crystal & symmetry & system & functional & remark & result \\
\hline
Ni$_3$Sn$_2$Sb$_2$ (010) & Cm & 10.1 Å film & DFT (r2SCAN) & - & mean distance to the nearest neighbour 2.539 Å; distance between the film's outermost nuclei 8.358 Å; shortest distance between two atoms 2.485 Å \\
Ag$_4$TaNb$_3$O$_{12}$ & Im$\bar{3}$m & - & MS1 & doubtful: it includes the strain energy of another functional's geometry & energy of mixing from AgTaO3 and AgNbO3 in the Pm-3m structure 0.095 meV/atom \\
CrSnO$_4$ & I$\bar{4}$m2 & neutral Sn vacancy, 30-atom cell & HSEsol & - & net spin moment of the cell 6 μB; largest spin moment on one atom 2.042 μB \\
Hg3Zn2Te5 & R3m & (11-20) surface, 9.0 Å film & DFT-LDA & - & electron affinity 4.4 eV \\
Al$_4$As$_3$Sb & Amm2 & neutral Sb vacancy, 48-atom cell & DFT (r2SCAN) & - & calculated widest gap near the Fermi level 0.867 eV; calculated gap between filled and empty levels 0.000 eV \\
Ca$_2$V$_2$O$_7$ (calcium pyrovanadate) & C2/m & - & MACE-MPA-0 (machine-learned potential) & - & lowest optical phonon at the zone centre (negative if imaginary) 102.7 cm⁻¹ \\
Co2RhPd12 & C2/m & - & SevenNet-0 (machine-learned potential) & - & transverse speed of sound in a polycrystal 2.106 km/s; elastic Debye temperature 287.1 K \\
Zr$_5$NiSb$_3$ & P6$_3$/mcm & Au at the Ni position, 1 in 4 & HISS & doubtful: the cells may be in different spin or electronic states, so their differences needn't come from the stated change & density of states within about 0.4 eV of the Fermi level 0.452 states/eV per atom \\
Pt2AgB & P21/m & - & DFT (PBEsol) & doubtful: it relaxed to a cell whose proportions differ from the given one's by over 8% & bulk modulus 203 GPa \\
AuBi2As & - & (11-20) film, about 10 Å thick (on the ordered crystal's own axes), with Ag for the outermost Au & DFT (r2SCAN) & - & work function 4.2 eV \\
Ta$_6$Mo$_3$W$_2$Co & Immm & - & optB88-vdW & - & density of states within about 0.4 eV of the Fermi level 0.666 states/eV per atom \\
BeCdSe$_2$ & Pmc2$_1$ & As at the Se position (site 1 of 2), 1 in 16 & DFT-LDA & doubtful: it includes the strain energy of another functional's geometry & substitution energy 2.1 eV \\
Pd$_3$AuSn$_2$Sb$_6$ & R$\bar{3}$ & neutral antisite Pd on the Sn sublattice, 24-atom cell, from the pure elements & DFT (r2SCAN) & - & defect formation energy 0.4 eV \\
Mg$_5$Pt$_3$ (101) & I4/mcm & 4.7 Å film & N12 & - & work function 3.5 eV \\
NaBaIrH$_6$ & F$\bar{4}$3m & Ru at the Ir position, 1 in 4 & LAK & doubtful: it includes the strain energy of another functional's geometry & substitution energy 2.8 eV \\
GeSi$_8$C & Cm & - & GFN1-xTB (tight binding) & - & shear modulus (Hill average) 49.15 GPa; Young's modulus (Hill average) 125.4 GPa; Poisson's ratio (Hill average) 0.276; Vickers hardness (empirical estimate) 7.421 GPa \\